DFT results

ZnO, Pd-for-Zn substitution (Pd_Zn), charge +1, 3 unpaired electrons, no free-carrier scattering, 1e20 defects/cm³
functional: HSE06 (partly with r²SCAN force constants) + T-matrix and Boltzmann transport
remark: the same calculation in r2SCAN missed its lab check on dopants that give free carriers; the defect's scattering is probably a little low; leaves out scattering by the defect's spin or reorientation
mean phonon-defect scattering rate at 1.5 THz (force-constant perturbation only): 0.69 ns⁻¹
mean phonon-defect scattering rate at 2 THz (force-constant perturbation only): 2.6 ns⁻¹
mean phonon-defect scattering rate at 3 THz (force-constant perturbation only): 32 ns⁻¹
mean phonon-defect scattering rate at 4 THz (force-constant perturbation only): 25 ns⁻¹

AlSb, S-for-Sb substitution (S_Sb), charge +1, no free-carrier scattering, 1e20 defects/cm³
functional: r²SCAN + T-matrix and Boltzmann transport
remark: this method missed its lab check on dopants that give free carriers; the defect's scattering is probably a little low
mean phonon-defect scattering rate at 0.5 THz (force-constant perturbation only): 0.0031 ns⁻¹
mean phonon-defect scattering rate at 1 THz (force-constant perturbation only): 0.086 ns⁻¹
mean phonon-defect scattering rate at 1.5 THz (force-constant perturbation only): 1.5 ns⁻¹
mean phonon-defect scattering rate at 2 THz (force-constant perturbation only): 15 ns⁻¹
mean phonon-defect scattering rate at 3 THz (force-constant perturbation only): 44 ns⁻¹

bixbyite In2O3 [Ia-3], Si-for-O substitution (Si_O), charge +4, Si relaxed off the site, like an interstitial beside a vacancy, no free-carrier scattering, 1e20 defects/cm³
functional: PBEsol (partly with r²SCAN force constants) + T-matrix and Boltzmann transport
remark: the same calculation in r2SCAN missed its lab check on dopants that give free carriers; the defect's scattering is probably a little low
mean phonon-defect scattering rate at 0.5 THz (force-constant perturbation only): 1.7 ns⁻¹
mean phonon-defect scattering rate at 1 THz (force-constant perturbation only): 45 ns⁻¹
mean phonon-defect scattering rate at 1.5 THz (force-constant perturbation only): 300 ns⁻¹
mean phonon-defect scattering rate at 2 THz (force-constant perturbation only): 240 ns⁻¹
mean phonon-defect scattering rate at 3 THz (force-constant perturbation only): 200 ns⁻¹
mean phonon-defect scattering rate at 4 THz (force-constant perturbation only): 170 ns⁻¹

3C-SiC [F-43m], Ti on C's site, charge +1, 1 unpaired electron, Ti relaxed off the site, like an interstitial beside a vacancy, no free-carrier scattering, 1e20 defects/cm³
functional: HSE06 (partly with r²SCAN force constants) + T-matrix and Boltzmann transport
remark: the same calculation in r2SCAN missed its lab check on dopants that give free carriers; the defect's scattering is probably a little low; leaves out scattering by the defect's spin or reorientation; from a small supercell, whose images affect the defect strongly
mean phonon-defect scattering rate at 2 THz (force-constant perturbation only): 0.42 ns⁻¹
mean phonon-defect scattering rate at 3 THz (force-constant perturbation only): 2.6 ns⁻¹
mean phonon-defect scattering rate at 4 THz (force-constant perturbation only): 12 ns⁻¹
mean phonon-defect scattering rate at 6 THz (force-constant perturbation only): 180 ns⁻¹
mean phonon-defect scattering rate at 8 THz (force-constant perturbation only): 240 ns⁻¹
mean phonon-defect scattering rate at 12 THz (force-constant perturbation only): 170 ns⁻¹

beta-Ga2O3 [C2/m], Fe on Ga's site, octahedral Ga site, charge +1, 2 unpaired electrons, no free-carrier scattering, 1e20 defects/cm³
functional: HSE06 (partly with r²SCAN force constants) + T-matrix and Boltzmann transport
remark: the same calculation in r2SCAN missed its lab check on dopants that give free carriers; the defect's scattering is probably a little low; leaves out scattering by the defect's spin or reorientation; the change in the bonds probably reaches beyond the atoms calculated; the longest shear waves are probably too slow
mean phonon-defect scattering rate at 1 THz (force-constant perturbation only): 0.069 ns⁻¹

ZnTe, P-for-Te substitution (P_Te), charge -1, no free-carrier scattering, 1e20 defects/cm³
functional: r²SCAN + T-matrix and Boltzmann transport
remark: this method missed its lab check on dopants that give free carriers; the defect's scattering is probably a little low
mean phonon-defect scattering rate at 0.5 THz (force-constant perturbation only): 0.017 ns⁻¹
mean phonon-defect scattering rate at 1 THz (force-constant perturbation only): 0.56 ns⁻¹
mean phonon-defect scattering rate at 1.5 THz (force-constant perturbation only): 8.3 ns⁻¹
mean phonon-defect scattering rate at 2 THz (force-constant perturbation only): 26 ns⁻¹

zinc-blende ZnSe [F-43m], Si on Zn's site, charge +2, no free-carrier scattering, 1e20 defects/cm³
functional: PBEsol (partly with r²SCAN force constants) + T-matrix and Boltzmann transport
remark: the same calculation in r2SCAN missed its lab check on dopants that give free carriers; the defect's scattering is probably a little low
mean phonon-defect scattering rate at 0.5 THz (force-constant perturbation only): 0.024 ns⁻¹
mean phonon-defect scattering rate at 1 THz (force-constant perturbation only): 0.50 ns⁻¹
mean phonon-defect scattering rate at 1.5 THz (force-constant perturbation only): 12 ns⁻¹
mean phonon-defect scattering rate at 2 THz (force-constant perturbation only): 64 ns⁻¹
mean phonon-defect scattering rate at 3 THz (force-constant perturbation only): 50 ns⁻¹

GaN, La-for-Ga substitution (La_Ga), charge +1, 1 unpaired electron, no free-carrier scattering, 1e20 defects/cm³
functional: PBEsol (partly with r²SCAN force constants) + T-matrix and Boltzmann transport
remark: the same calculation in r2SCAN missed its lab check on dopants that give free carriers; the defect's scattering is probably a little low; leaves out scattering by the defect's spin or reorientation; rough, as its electronic state depends on the k-points; sensitive to a small gap between the defect's levels
mean phonon-defect scattering rate at 1 THz (force-constant perturbation only): 0.86 ns⁻¹
mean phonon-defect scattering rate at 1.5 THz (force-constant perturbation only): 9.4 ns⁻¹
mean phonon-defect scattering rate at 2 THz (force-constant perturbation only): 160 ns⁻¹
mean phonon-defect scattering rate at 3 THz (force-constant perturbation only): 140 ns⁻¹
mean phonon-defect scattering rate at 4 THz (force-constant perturbation only): 62 ns⁻¹
mean phonon-defect scattering rate at 6 THz (force-constant perturbation only): 50 ns⁻¹

GaAs, interstitial Cr atom (Cr_i), charge +1, 5 unpaired electrons, no free-carrier scattering, 1e20 defects/cm³
functional: HSE06 (partly with r²SCAN force constants) + T-matrix and Boltzmann transport
remark: the same calculation in r2SCAN missed its lab check on dopants that give free carriers; the defect's scattering is probably a little low; leaves out scattering by the defect's spin or reorientation
mean phonon-defect scattering rate at 0.5 THz (force-constant perturbation only): 0.013 ns⁻¹
mean phonon-defect scattering rate at 1 THz (force-constant perturbation only): 0.26 ns⁻¹
mean phonon-defect scattering rate at 1.5 THz (force-constant perturbation only): 2.2 ns⁻¹
mean phonon-defect scattering rate at 2 THz (force-constant perturbation only): 26 ns⁻¹
mean phonon-defect scattering rate at 3 THz (force-constant perturbation only): 27 ns⁻¹
mean phonon-defect scattering rate at 4 THz (force-constant perturbation only): 19 ns⁻¹

zinc-blende AlP [F-43m], Ru-for-Al substitution (Ru_Al), charge +1, no free-carrier scattering, 1e20 defects/cm³
functional: PBEsol (partly with r²SCAN force constants) + T-matrix and Boltzmann transport
remark: the same calculation in r2SCAN missed its lab check on dopants that give free carriers; the defect's scattering is probably a little low
mean phonon-defect scattering rate at 1 THz (force-constant perturbation only): 0.011 ns⁻¹
mean phonon-defect scattering rate at 1.5 THz (force-constant perturbation only): 0.083 ns⁻¹
mean phonon-defect scattering rate at 2 THz (force-constant perturbation only): 0.56 ns⁻¹
mean phonon-defect scattering rate at 3 THz (force-constant perturbation only): 12 ns⁻¹
mean phonon-defect scattering rate at 4 THz (force-constant perturbation only): 30 ns⁻¹
mean phonon-defect scattering rate at 6 THz (force-constant perturbation only): 38 ns⁻¹

m-HfO2, Ni-for-Hf substitution (Ni_Hf), charge -2, 2 unpaired electrons, no free-carrier scattering, 1e20 defects/cm³
functional: HSE06 (partly with r²SCAN force constants) + T-matrix and Boltzmann transport
remark: the same calculation in r2SCAN missed its lab check on dopants that give free carriers; the defect's scattering is probably a little low; leaves out scattering by the defect's spin or reorientation; the host's anharmonic force constants fit less well than usual
mean phonon-defect scattering rate at 1.5 THz (force-constant perturbation only): 7.7 ns⁻¹
mean phonon-defect scattering rate at 2 THz (force-constant perturbation only): 80 ns⁻¹
mean phonon-defect scattering rate at 3 THz (force-constant perturbation only): 70 ns⁻¹
mean phonon-defect scattering rate at 4 THz (force-constant perturbation only): 60 ns⁻¹
mean phonon-defect scattering rate at 6 THz (force-constant perturbation only): 79 ns⁻¹
mean phonon-defect scattering rate at 8 THz (force-constant perturbation only): 80 ns⁻¹

beta-Si3N4 [P63/m], Bi on Si's site, charge -1, Bi relaxed off the site, like an interstitial beside a vacancy, no free-carrier scattering, 1e20 defects/cm³
functional: PBEsol (partly with r²SCAN force constants) + T-matrix and Boltzmann transport
remark: the same calculation in r2SCAN missed its lab check on dopants that give free carriers; the defect's scattering is probably a little low; this method makes the pure crystal's conductivity far too high
mean phonon-defect scattering rate at 2 THz (force-constant perturbation only): 2.0 ns⁻¹
mean phonon-defect scattering rate at 3 THz (force-constant perturbation only): 23 ns⁻¹
mean phonon-defect scattering rate at 4 THz (force-constant perturbation only): 26 ns⁻¹
mean phonon-defect scattering rate at 6 THz (force-constant perturbation only): 170 ns⁻¹
mean phonon-defect scattering rate at 8 THz (force-constant perturbation only): 200 ns⁻¹
mean phonon-defect scattering rate at 12 THz (force-constant perturbation only): 170 ns⁻¹

InAs, Pb-for-In substitution (Pb_In), charge +1, no free-carrier scattering, 1e20 defects/cm³
functional: PBEsol (partly with r²SCAN force constants) + T-matrix and Boltzmann transport
remark: the same calculation in r2SCAN missed its lab check on dopants that give free carriers; the defect's scattering is probably a little low; the host's gap nearly or wholly closes in this functional
mean phonon-defect scattering rate at 0.5 THz (force-constant perturbation only): 0.0054 ns⁻¹
mean phonon-defect scattering rate at 1 THz (force-constant perturbation only): 0.33 ns⁻¹
mean phonon-defect scattering rate at 1.5 THz (force-constant perturbation only): 15 ns⁻¹
mean phonon-defect scattering rate at 2 THz (force-constant perturbation only): 6.1 ns⁻¹

alpha-Al2O3, Pt-for-Al substitution (Pt_Al), charge -3, Pt relaxed off the site, no free-carrier scattering, 1e20 defects/cm³
functional: r²SCAN + T-matrix and Boltzmann transport
remark: this method missed its lab check on dopants that give free carriers; the defect's scattering is probably a little low
mean phonon-defect scattering rate at 2 THz (force-constant perturbation only): 8.1 ns⁻¹
mean phonon-defect scattering rate at 3 THz (force-constant perturbation only): 52 ns⁻¹
mean phonon-defect scattering rate at 4 THz (force-constant perturbation only): 220 ns⁻¹
mean phonon-defect scattering rate at 6 THz (force-constant perturbation only): 380 ns⁻¹
mean phonon-defect scattering rate at 8 THz (force-constant perturbation only): 300 ns⁻¹
mean phonon-defect scattering rate at 12 THz (force-constant perturbation only): 300 ns⁻¹

AlN, Co-for-Al substitution (Co_Al), charge +1, 5 unpaired electrons, no free-carrier scattering, 1e20 defects/cm³
functional: r²SCAN + T-matrix and Boltzmann transport
remark: this method missed its lab check on dopants that give free carriers; the defect's scattering is probably a little low; leaves out scattering by the defect's spin or reorientation
mean phonon-defect scattering rate at 2 THz (force-constant perturbation only): 0.095 ns⁻¹
mean phonon-defect scattering rate at 3 THz (force-constant perturbation only): 0.44 ns⁻¹
mean phonon-defect scattering rate at 4 THz (force-constant perturbation only): 1.3 ns⁻¹
mean phonon-defect scattering rate at 6 THz (force-constant perturbation only): 5.6 ns⁻¹
mean phonon-defect scattering rate at 8 THz (force-constant perturbation only): 26 ns⁻¹
mean phonon-defect scattering rate at 12 THz (force-constant perturbation only): 43 ns⁻¹

rhombohedral ZnInGaO4 [R3m], Au-for-Zn substitution (Au_Zn), ordered model, charge +1, no free-carrier scattering, 1e20 defects/cm³
functional: HSE06 (partly with r²SCAN force constants) + T-matrix and Boltzmann transport
remark: the same calculation in r2SCAN missed its lab check on dopants that give free carriers; the defect's scattering is probably a little low; the real, disordered material conducts heat much less well
mean phonon-defect scattering rate at 0.5 THz (force-constant perturbation only): 0.023 ns⁻¹
mean phonon-defect scattering rate at 2 THz (force-constant perturbation only): 11 ns⁻¹